DFT (PBEsol) run on α-cristobalite SiO2(101) surface with 4.9 NH2/nm², band of the antisymmetric N-H stretch of weakly hydrogen-bonded NH2 bonded to Si (2 modes per cell) at the reacting site after the step N-H* + HfCl4 → N-HfCl3* + HCl, 1.6 nm² surface cell (remark: not checked against measurements; one of several forms of this termination; the product may have lower forms; rough, from few k-points) finished: infrared intensity per cell, sum of the two in-plane polarizations = 120 km/mol